Simulation summary

| crystal | symmetry | system | theory | remark | result |
|---|---|---|---|---|---|
| W2Mo2Co | Cm | (010) surface, 9.4 Å film | DFT-r2SCAN | - | mean density of states in a window of roughly ±0.2 eV centred on EF 0.747 states/eV per atom; spin polarization P close to the Fermi level 0.29 %; maximum site-projected spin moment 1.838 μ_B |
| TiAl₂ | No. 59 | (010) face, 5.6 Å thin film | DFT-r2SCAN | - | mean density of states in a window of roughly ±0.2 eV centred on EF 0.884 states/eV per atom |
| La2AgSi | P21/m | (010) surface, 8.8 Å film | DFT-HSE06 | - | mean density of states in a window of roughly ±0.2 eV centred on EF 0.704 states/eV per atom |
| SrRhGa₃ | No. 107 | - | r2SCAN+SOC | - | mean density of states in a window of roughly ±0.2 eV centred on EF 0.496 states/eV per atom |
| Cu₈Al₃ | No. 12 | (100) face, 4.0 Å thin film | DFT (LDA) | doubtful | mean density of states in a window of roughly ±0.2 eV centred on EF 0.419 states/eV per atom |
| ordered YGa₀.₂Al₀.₈ | No. 123 | - | DFT-PBEsol | - | mean density of states in a window of roughly ±0.2 eV centred on EF 0.355 states/eV per atom; G_VRH 36.51 GPa; polycrystalline Young's modulus (Hill) 93.04 GPa; single-crystal elastic constant C11 88.76 GPa; single-crystal elastic constant C12 58.60 GPa; single-crystal elastic constant C13 59.44 GPa |
| Ta₃V₃Rh₂ | No. 155 | (10-10) face, 6.0 Å thin film | r2SCAN+SOC | - | mean density of states in a window of roughly ±0.2 eV centred on EF 1.171 states/eV per atom |
| Y₂C electride | No. 166 | (11-20) face, 7.1 Å thin film | DFT (LDA) | - | mean density of states in a window of roughly ±0.2 eV centred on EF 0.930 states/eV per atom |
| RuB | - | (11-20) film, about 7 Å thick, with Os for the outermost Ru | DFT-HSE06 | - | mean density of states in a window of roughly ±0.2 eV centred on EF 0.397 states/eV per atom |
| YCu₂As₂ | No. 164 | (11-20) face, 6.0 Å thin film | DFT-HSE06 | - | mean density of states in a window of roughly ±0.2 eV centred on EF 0.508 states/eV per atom |
| BaSrIn | No. 216 | (110) face, 5.8 Å thin film | HSE03 | - | mean density of states in a window of roughly ±0.2 eV centred on EF 1.525 states/eV per atom |
| CaRuNiSi₂ | No. 119 | (100) face, 4.0 Å thin film | BLYP | doubtful | mean density of states in a window of roughly ±0.2 eV centred on EF 0.710 states/eV per atom |
| Co5Ni2 | C2/m | (001) surface, 5.4 Å film | r2SCAN+rVV10 | - | mean density of states in a window of roughly ±0.2 eV centred on EF 0.792 states/eV per atom; spin polarization P close to the Fermi level -63.79 %; maximum site-projected spin moment 2.169 μ_B |
| YPdGe₂ | No. 63 | (001) face, 6.4 Å thin film | mBEEF | - | mean density of states in a window of roughly ±0.2 eV centred on EF 0.662 states/eV per atom |
| La₄YIn₅ | No. 123 | (110) face, 5.4 Å thin film | r2SCAN+D3(BJ)+SOC | - | mean density of states in a window of roughly ±0.2 eV centred on EF 0.857 states/eV per atom |
| α-TiCu₄ | - | (100) face, 11.6 Å thin film | DFT-PBEsol | - | mean density of states in a window of roughly ±0.2 eV centred on EF 0.547 states/eV per atom |
| Y₃AsS₂ | No. 164 | - | DFT-PBEsol | - | mean density of states in a window of roughly ±0.2 eV centred on EF 0.365 states/eV per atom; G_VRH 54.53 GPa; polycrystalline Young's modulus (Hill) 137.3 GPa; single-crystal elastic constant C11 163.3 GPa; single-crystal elastic constant C12 50.72 GPa; single-crystal elastic constant C13 70.81 GPa |
| LaRu2Ge2 | I4/mmm | (100) surface, 6.4 Å film | WC | - | mean density of states in a window of roughly ±0.2 eV centred on EF 0.801 states/eV per atom |
| PdSnSe₃ | No. 11 | - | DFT (LDA) | - | mean density of states in a window of roughly ±0.2 eV centred on EF 0.397 states/eV per atom |
| ScGe₂ | No. 63 | (001) face, 5.7 Å thin film | DFT-PBEsol | - | mean density of states in a window of roughly ±0.2 eV centred on EF 0.741 states/eV per atom |
| YTaGe | No. 129 | (100) face, 10.0 Å thin film | DFT-r2SCAN | - | mean density of states in a window of roughly ±0.2 eV centred on EF 0.810 states/eV per atom |
| ZrGe | Pnma | (110) surface, 5.1 Å film | DFT-r2SCAN | - | mean density of states in a window of roughly ±0.2 eV centred on EF 0.600 states/eV per atom |
| TaRuRhGa | No. 119 | - | r2SCAN+SOC | - | mean density of states in a window of roughly ±0.2 eV centred on EF 0.271 states/eV per atom; average Fermi velocity 6.450 10⁵ m/s |
| SrIr₂In₂ | No. 129 | - | DFT-PBEsol | - | mean density of states in a window of roughly ±0.2 eV centred on EF 0.413 states/eV per atom |